Simulation summary

crystal & system & method & remark & ¹⁷O quadrupole coupling constant (C_Q) [MHz] & quadrupole asymmetry parameter η \\
\hline
low-density non-crystalline InGaZnO$_{4}$ (mass density 5.53 g/cm³) & O atom (bonded to 3 In; 2.94 Å from the defect) at an O vacancy holding two H (charge 0; as two H on metals; the missing O was bonded to 3 In and 1 Ga; nearest metals Ga at 1.9 Å, In at 2.3 Å, In at 2.4 Å, In at 2.8 Å and In at 3.6 Å) & r2SCAN & such values missed their lab check; a learned potential made the glass; includes a lasting rearrangement of the glass & 5.54 & 0.68 \\